DFT results

- quartz (silicon(IV) oxide) in P3₂21, pair made of Si-site Ge and Si-site Al, total magnetic moment 2 μB for q = +1 and 1 μB for q = 0, metastable configuration at q = +1: DFT-r2SCAN (remark: the pair isn't bound at some charges; one charge would lose its carrier to a band; depends on the cell's size; such values missed their lab check) effective phonon energy at charge +1, +1/0 configuration coordinate 22 meV, relaxation energy in charge state 0, from the equilibrium geometry of charge state +1 0.40 eV, Huang–Rhys factor in charge state 0, starting from the geometry of charge state +1 4.9, effective phonon energy at charge 0, +1/0 configuration coordinate 29 meV, free-to-bound emission linewidth at 0 K (electron capture in charge state +1) 0.49 eV
- ferroelectric orthorhombic hafnium(IV) oxide, pair made of Hf-site Zr and O-site F, charge 0, spin 1/2, on the O site with 3 Hf at a mean 2.10 Å, about C1 symmetry, nucleus: F with 1 Zr at 2.21 Å, 2 Hf at 2.24 to 2.26 Å and 1 O at 2.45 Å, part of the defect, 2.21 Å from the atom with the most spin: r²SCAN on HSE06 geometries (remark: the electron may be partly the host's own) integrated spin magnetization in the atom's Voronoi volume 0.017 electrons